We ran VASP (PBEsol) on GaP, doped with 10^18.85 cm⁻³ Be, grown at 480 °C with anion share 0.45 and found that its log10 of the holes per cm³ is 18.85, its log10 of the compensating charge per cm³ is 12.72, its log10 of the solubility per cm³ is 19.48 and its supersaturation is -0.193 eV.